First-principles data

r2SCAN gives a Ga atom (bonded to 4 O; 2.58 Å from the defect) at an O vacancy holding two H (charge +2; as one H on metal and a hydroxyl; the missing O was bonded to 2 In, 1 Ga and 1 Zn; nearest metals In at 2.0 Å, Zn at 2.1 Å, Ga at 2.3 Å, In at 2.8 Å and Zn at 3.2 Å) in InGaZnO<sub>4</sub> (amorphous) (remark: such values missed their lab check; a learned potential made the glass; the sign means little, as η is near 1) a ⁷¹Ga C_Q of -19.0 MHz and an EFG asymmetry parameter η of 0.97.

r2SCAN predicts that a Ga atom (bonded to 4 O; 2.77 Å from the defect) at interstitial H (charge +1; as a hydroxyl; nearest metals Ga at 2.3 Å, Ga at 2.3 Å, Ga at 2.8 Å, Ga at 2.8 Å and Ga at 3.2 Å) in Ga<sub>2</sub>O<sub>3</sub> (amorphous) (remark: such values missed their lab check; a learned potential made the glass) has a ⁷¹Ga C_Q of 13.6 MHz and an EFG asymmetry parameter η of 0.82.

HSE06 on r2SCAN geometries gives a Ga atom (bonded to 4 O; 3.75 Å from the defect) at interstitial H (charge -1; as H on metal; nearest metals Ga at 1.6 Å, Ga at 2.5 Å, Zn at 2.8 Å, Zn at 2.9 Å and Zn at 3.4 Å) in amorphous In-Ga-Zn-O (In:Ga:Zn = 1:3:2) (remark: such values missed their lab check; a learned potential made the glass; usually not the lowest form at this charge; includes a lasting rearrangement of the glass) a ⁷¹Ga C_Q of -20.2 MHz.